Simulation summary

When hexagonal NiSe (P6_3/mmc) is calculated with r²SCAN, the maximum altermagnetic spin splitting is 1.03 eV, the mean altermagnetic spin-splitting energy ⟨ΔE⟩ is 0.215 eV and the stabilization energy of the best altermagnetic state over the best non-altermagnetic state is 110.1 meV per magnetic atom. When MnFeSc2O6 (P21/c) is calculated with r²SCAN, the maximum altermagnetic spin splitting is 0.36 eV, the mean altermagnetic spin-splitting energy ⟨ΔE⟩ is 0.123 eV and the stabilization energy of the best altermagnetic state over the best non-altermagnetic state is 2.2 meV per magnetic atom. When MnFeO4H2 (Cc) is calculated with r2SCAN+U, the maximum altermagnetic spin splitting is 0.25 eV, the mean altermagnetic spin-splitting energy ⟨ΔE⟩ is 0.066 eV and the stabilization energy of the best altermagnetic state over the best non-altermagnetic state is 2.7 meV per magnetic atom. When Fe2SiO4 (Pnma) is calculated with r2SCAN+U, the maximum altermagnetic spin splitting is 0.03 eV, the mean altermagnetic spin-splitting energy ⟨ΔE⟩ is 0.004 eV and the stabilization energy of the best altermagnetic state over the best non-altermagnetic state is 1.7 meV per magnetic atom.